Simulation summary

We ran GGA-PBEsol on Ag₂HgSeSiTe₃ in Cm and found that its polycrystalline shear modulus in the Voigt-Reuss-Hill approximation is 12.95 GPa, its polycrystalline Young's modulus (Hill) is 35.23 GPa, its Hill-averaged Poisson ratio is 0.360, its speed of sound (longitudinal, polycrystalline) is 3.022 km s⁻¹, its polycrystalline shear wave velocity is 1.415 km s⁻¹ and its Debye temperature derived from elastic moduli is 154.2 K.
When GeMgN₂ in Cm is calculated with GGA-PBEsol, the polycrystalline shear modulus in the Voigt-Reuss-Hill approximation is 79.26 GPa, the polycrystalline Young's modulus (Hill) is 202.9 GPa, the Hill-averaged Poisson ratio is 0.280, the speed of sound (longitudinal, polycrystalline) is 7.688 km s⁻¹ and the polycrystalline shear wave velocity is 4.249 km s⁻¹.
When ordered Ga₀.₅Al₀.₅P₀.₂₅Sb₀.₇₅ in C2 (keeping the Ga₂Al₂AsSb₃ lattice) is calculated with r²SCAN, the polycrystalline shear modulus in the Voigt-Reuss-Hill approximation is 36.67 GPa, the polycrystalline Young's modulus (Hill) is 89.64 GPa, the Hill-averaged Poisson ratio is 0.222, the speed of sound (longitudinal, polycrystalline) is 4.805 km s⁻¹ and the polycrystalline shear wave velocity is 2.871 km s⁻¹.
We ran MACE-MPA-0 (machine-learned potential) on FeHf₄Zn in P4/mmm and found that its polycrystalline shear modulus in the Voigt-Reuss-Hill approximation is 47.23 GPa, its polycrystalline Young's modulus (Hill) is 124.5 GPa, its elastic stiffness c11 is 187.3 GPa, its elastic stiffness c12 is 59.07 GPa, its elastic stiffness c13 is 94.93 GPa and its elastic stiffness c33 is 156.4 GPa.
We ran LDA on AlCaIrTi in F4̄3m and found that its polycrystalline shear modulus in the Voigt-Reuss-Hill approximation is 55.84 GPa, its polycrystalline Young's modulus (Hill) is 148.0 GPa, its elastic stiffness c11 is 207.9 GPa, its elastic stiffness c12 is 108.0 GPa and its elastic stiffness c44 is 60.15 GPa.
When ordered PbS₀.₅Se₀.₂₅Te₀.₂₅ in R3̄m (R3̄m ordered phase, 20% dissimilar pairs) is calculated with SevenNet-0 (machine-learned potential), the polycrystalline shear modulus in the Voigt-Reuss-Hill approximation is 20.06 GPa, the polycrystalline Young's modulus (Hill) is 52.16 GPa, the elastic stiffness c11 is 67.75 GPa, the elastic stiffness c12 is 26.31 GPa, the elastic stiffness c13 is 35.61 GPa and the elastic stiffness c33 is 60.90 GPa.
We ran PET-OMAD-S (machine-learned potential) on As₂BIn₂P in Pm and found that its polycrystalline shear modulus in the Voigt-Reuss-Hill approximation is 27.55 GPa, its polycrystalline Young's modulus (Hill) is 71.62 GPa, its Hill-averaged Poisson ratio is 0.300, its speed of sound (longitudinal, polycrystalline) is 4.251 km s⁻¹, its polycrystalline shear wave velocity is 2.274 km s⁻¹ and its Debye temperature derived from elastic moduli is 270.3 K.
We ran GGA-PBEsol on O₄SrW in I4₁/amd and found that its polycrystalline shear modulus in the Voigt-Reuss-Hill approximation is 22.18 GPa, its polycrystalline Young's modulus (Hill) is 59.92 GPa, its elastic stiffness c11 is 128.2 GPa, its elastic stiffness c12 is 25.28 GPa and its elastic stiffness c13 is 38.45 GPa.
We ran MACE-MPA-0 (machine-learned potential) on AlB₂Ni₂ in Cmmm and found that its polycrystalline shear modulus in the Voigt-Reuss-Hill approximation is 62.60 GPa, its polycrystalline Young's modulus (Hill) is 169.2 GPa, its Hill-averaged Poisson ratio is 0.351, its speed of sound (longitudinal, polycrystalline) is 6.776 km s⁻¹, its polycrystalline shear wave velocity is 3.244 km s⁻¹ and its Debye temperature derived from elastic moduli is 517.1 K.
When Ga₂Hf₅Ir in I4/mmm is calculated with MACE-MPA-0 (machine-learned potential), the polycrystalline shear modulus in the Voigt-Reuss-Hill approximation is 33.03 GPa, the polycrystalline Young's modulus (Hill) is 91.55 GPa, the elastic stiffness c11 is 196.4 GPa, the elastic stiffness c12 is 111.7 GPa, the elastic stiffness c13 is 121.5 GPa and the elastic stiffness c33 is 132.4 GPa.
We ran PET-MAD-S 1.6 (machine-learned potential) on B₆MgV₂ in P6/mmm and found that its polycrystalline shear modulus in the Voigt-Reuss-Hill approximation is 193.7 GPa, its polycrystalline Young's modulus (Hill) is 427.1 GPa, its elastic stiffness c11 is 518.9 GPa, its elastic stiffness c12 is 40.46 GPa, its elastic stiffness c13 is 45.72 GPa and its elastic stiffness c33 is 338.4 GPa.
We ran PET-MAD-S 1.6+D3(BJ) (machine-learned potential) on AgF₆Rb in R3̄ and found that its polycrystalline shear modulus in the Voigt-Reuss-Hill approximation is 9.20 GPa, its polycrystalline Young's modulus (Hill) is 24.45 GPa, its elastic stiffness c11 is 45.18 GPa, its elastic stiffness c12 is 18.55 GPa, its elastic stiffness c13 is 10.73 GPa and its elastic stiffness c33 is 45.09 GPa.
We ran GGA-PBEsol on Cl₆Na₃Sc in R3̄ and found that its polycrystalline shear modulus in the Voigt-Reuss-Hill approximation is 10.62 GPa, its polycrystalline Young's modulus (Hill) is 27.73 GPa, its elastic stiffness c11 is 35.28 GPa, its elastic stiffness c12 is 16.41 GPa and its elastic stiffness c13 is 18.10 GPa.
We ran PET-OMAD-S (machine-learned potential) on GeHgSr₂ in P4/mmm (P4/mmm ordered phase, 67% dissimilar pairs) and found that its polycrystalline shear modulus in the Voigt-Reuss-Hill approximation is 23.03 GPa, its polycrystalline Young's modulus (Hill) is 56.62 GPa, its highest Γ-point phonon frequency of the simulation cell is 134.7 cm^-1, its energy difference ΔE with respect to the Fm3̄m ordered configuration is 39.54 meV/atom, its Hill-averaged Poisson ratio is 0.230 and its speed of sound (longitudinal, polycrystalline) is 3.175 km s⁻¹.
We ran PET-MAD-S 1.6 (machine-learned potential) on ordered PbSe₀.₅S₁.₅ in Cmmm and found that its polycrystalline shear modulus in the Voigt-Reuss-Hill approximation is 23.06 GPa, its polycrystalline Young's modulus (Hill) is 59.98 GPa, its highest Γ-point phonon frequency of the simulation cell is 461.4 cm^-1, its energy difference ΔE with respect to the Fmm2 ordered configuration is -3.205 meV/atom, its Hill-averaged Poisson ratio is 0.300 and its speed of sound (longitudinal, polycrystalline) is 3.510 km s⁻¹.
We ran PET-OMAD-S (machine-learned potential) on ordered PbSnS₁.₅Se₀.₅ in R3̄m and found that its polycrystalline shear modulus in the Voigt-Reuss-Hill approximation is 24.46 GPa, its polycrystalline Young's modulus (Hill) is 63.57 GPa, its elastic stiffness c11 is 84.65 GPa, its elastic stiffness c12 is 28.26 GPa, its elastic stiffness c13 is 45.13 GPa and its elastic stiffness c33 is 68.32 GPa.